Calculated properties

Ni$_{3}$Cs$_{8}$O$_{8}$ (C2/m); r2SCAN+U+rVV10; maximum integrated spin magnetization within an atomic sphere 1.70 μ_B
VBr$_{2}$Cl (Cmcm); r2SCAN+U+rVV10; maximum integrated spin magnetization within an atomic sphere 1.73 μ_B; min E(other magnetic orders) − min E(altermagnetic orders) -0.2 meV per magnetic atom
NpSi (Cmcm); r²SCAN; maximum integrated spin magnetization within an atomic sphere 3.70 μ_B
CrLiF$_{4}$ (P2$_{1}$/c); r2SCAN+U; maximum integrated spin magnetization within an atomic sphere 2.37 μ_B; average spin splitting within 1 eV below the valence band maximum 0.011 eV; average spin splitting within 1 eV above the conduction band minimum 0.011 eV; min E(other magnetic orders) − min E(altermagnetic orders) 0.0 meV per magnetic atom
Y2Co2Ga3 (C2/m); r²SCAN; maximum integrated spin magnetization within an atomic sphere 0.96 μ_B
Mn$_{9}$Ti$_{2}$Zr (C2/m); r²SCAN; maximum integrated spin magnetization within an atomic sphere 3.26 μ_B
RhSr$_{2}$O$_{5}$ (Pnma); r²SCAN; maximum integrated spin magnetization within an atomic sphere 1.15 μ_B; min E(other magnetic orders) − min E(altermagnetic orders) -22 meV per magnetic atom
Al$_{2}$Fe$_{2}$Mn$_{2}$CrW (P$\bar{4}$m2); r²SCAN; maximum integrated spin magnetization within an atomic sphere 3.26 μ_B
CrNbSi (Pnma); r²SCAN; maximum integrated spin magnetization within an atomic sphere 2.42 μ_B; min E(other magnetic orders) − min E(altermagnetic orders) -295 meV per magnetic atom
GaVAsO (P4/nmm); r²SCAN; maximum integrated spin magnetization within an atomic sphere 1.82 μ_B
RuBi$_{6}$O$_{12}$ (P$\bar{1}$); r²SCAN; maximum integrated spin magnetization within an atomic sphere 1.06 μ_B
Cu$_{3}$MnSr$_{2}$Ge$_{4}$ (P$\bar{4}$m2); r²SCAN; maximum integrated spin magnetization within an atomic sphere 3.68 μ_B
TiMnLaCaO$_{6}$ (Pc); r2SCAN+U; maximum integrated spin magnetization within an atomic sphere 3.28 μ_B; min E(other magnetic orders) − min E(altermagnetic orders) -1.5 meV per magnetic atom
CrZrB (P4/nmm); r²SCAN; maximum integrated spin magnetization within an atomic sphere 0.24 μ_B
MoNaRb$_{2}$Cl$_{6}$ (Fm$\bar{3}$m); r2SCAN+U+rVV10; maximum integrated spin magnetization within an atomic sphere 2.13 μ_B
AlVB$_{4}$ (P6/mmm); r²SCAN; maximum integrated spin magnetization within an atomic sphere 0.66 μ_B